Computed values

According to r2SCAN, Sr2Pd6InGe (No. 12) has an interband part of Im ε(ω) at a photon energy of 0.5 eV of 51, an interband part of Im ε(ω) at a photon energy of 0.75 eV of 35, an interband part of Im ε(ω) at a photon energy of 1 eV of 22, an interband part of Im ε(ω) at a photon energy of 1.25 eV of 16, an interband part of Im ε(ω) at a photon energy of 1.5 eV of 15 and an interband part of Im ε(ω) at a photon energy of 2 eV of 17.
According to r2SCAN, TiPt6Zn (No. 123) has an interband part of Im ε(ω) at a photon energy of 0.5 eV of 9.9, an interband part of Im ε(ω) at a photon energy of 0.75 eV of 27, an interband part of Im ε(ω) at a photon energy of 1 eV of 47, an interband part of Im ε(ω) at a photon energy of 1.25 eV of 55, an interband part of Im ε(ω) at a photon energy of 1.5 eV of 37 and an interband part of Im ε(ω) at a photon energy of 2 eV of 34.
At the r2SCAN level, LaAuGa3 (No. 63) shows an interband part of Im ε(ω) at a photon energy of 0.5 eV of 46, an interband part of Im ε(ω) at a photon energy of 0.75 eV of 29, an interband part of Im ε(ω) at a photon energy of 1 eV of 25, an interband part of Im ε(ω) at a photon energy of 1.25 eV of 24, an interband part of Im ε(ω) at a photon energy of 1.5 eV of 24 and an interband part of Im ε(ω) at a photon energy of 2 eV of 23.
According to r2SCAN, BaInSn (No. 156) has an interband part of Im ε(ω) at a photon energy of 3 eV of 13 and an interband part of Im ε(ω) at a photon energy of 5 eV of 6.3.
According to r2SCAN, TiTaMo (No. 156) has an interband part of Im ε(ω) at a photon energy of 3 eV of 22 and an interband part of Im ε(ω) at a photon energy of 5 eV of 17.
At the r2SCAN level, HfMn2Ge2 (No. 139) shows an interband part of Im ε(ω) at a photon energy of 0.5 eV of 48, an interband part of Im ε(ω) at a photon energy of 0.75 eV of 36, an interband part of Im ε(ω) at a photon energy of 1 eV of 25, an interband part of Im ε(ω) at a photon energy of 1.25 eV of 23, an interband part of Im ε(ω) at a photon energy of 1.5 eV of 21 and an interband part of Im ε(ω) at a photon energy of 2 eV of 18.
According to r2SCAN, Sc3Ir2Cu (No. 123) has an interband part of Im ε(ω) at a photon energy of 0.5 eV of 35, an interband part of Im ε(ω) at a photon energy of 0.75 eV of 35, an interband part of Im ε(ω) at a photon energy of 1 eV of 47, an interband part of Im ε(ω) at a photon energy of 1.25 eV of 34, an interband part of Im ε(ω) at a photon energy of 1.5 eV of 25 and an interband part of Im ε(ω) at a photon energy of 2 eV of 12.
At the r2SCAN level, BaNi5P3 (Cmcm) shows an interband part of Im ε(ω) at a photon energy of 0.5 eV of 62, an interband part of Im ε(ω) at a photon energy of 0.75 eV of 36, an interband part of Im ε(ω) at a photon energy of 1 eV of 31, an interband part of Im ε(ω) at a photon energy of 1.25 eV of 25, an interband part of Im ε(ω) at a photon energy of 1.5 eV of 23 and an interband part of Im ε(ω) at a photon energy of 2 eV of 19.
At the r2SCAN level, CuIn5 (No. 140) shows an interband part of Im ε(ω) at a photon energy of 0.5 eV of 194, an interband part of Im ε(ω) at a photon energy of 0.75 eV of 129, an interband part of Im ε(ω) at a photon energy of 1 eV of 89, an interband part of Im ε(ω) at a photon energy of 1.25 eV of 65, an interband part of Im ε(ω) at a photon energy of 1.5 eV of 40 and an interband part of Im ε(ω) at a photon energy of 2 eV of 20.
At the r2SCAN level, Ta6Nb5 (No. 12) shows an interband part of Im ε(ω) at a photon energy of 0.5 eV of 51, an interband part of Im ε(ω) at a photon energy of 0.75 eV of 14, an interband part of Im ε(ω) at a photon energy of 1 eV of 9.8, an interband part of Im ε(ω) at a photon energy of 1.25 eV of 10, an interband part of Im ε(ω) at a photon energy of 1.5 eV of 9.9 and an interband part of Im ε(ω) at a photon energy of 2 eV of 10.
At the r2SCAN level, TiNb6Rh (No. 65) shows an interband part of Im ε(ω) at a photon energy of 3 eV of 17 and an interband part of Im ε(ω) at a photon energy of 5 eV of 14.
At the r2SCAN level, CuAuZn2 (No. 119) shows an interband part of Im ε(ω) at a photon energy of 3 eV of 11 and an interband part of Im ε(ω) at a photon energy of 5 eV of 4.8.
According to r2SCAN, Ti2MnRh (No. 123) has an interband part of Im ε(ω) at a photon energy of 0.5 eV of 80, an interband part of Im ε(ω) at a photon energy of 0.75 eV of 50, an interband part of Im ε(ω) at a photon energy of 1 eV of 35, an interband part of Im ε(ω) at a photon energy of 1.25 eV of 34, an interband part of Im ε(ω) at a photon energy of 1.5 eV of 32 and an interband part of Im ε(ω) at a photon energy of 2 eV of 28.
According to r2SCAN, Rh6AuZn5 (No. 71) has an interband part of Im ε(ω) at a photon energy of 3 eV of 12 and an interband part of Im ε(ω) at a photon energy of 5 eV of 6.1.
At the r2SCAN level, Mg2NiPdGe2 (Ibam) shows an interband part of Im ε(ω) at a photon energy of 0.5 eV of 67, an interband part of Im ε(ω) at a photon energy of 0.75 eV of 36, an interband part of Im ε(ω) at a photon energy of 1 eV of 25, an interband part of Im ε(ω) at a photon energy of 1.25 eV of 16, an interband part of Im ε(ω) at a photon energy of 1.5 eV of 8.3 and an interband part of Im ε(ω) at a photon energy of 2 eV of 11.
At the r2SCAN level, Sc2Pt9In (No. 123) shows an interband part of Im ε(ω) at a photon energy of 3 eV of 17 and an interband part of Im ε(ω) at a photon energy of 5 eV of 8.2.